Computed values

- K3Na (P63/mmc), dilute Cu solute: r²SCAN excess of the dissolution enthalpy at saturation over its element-referenced value 0.00 eV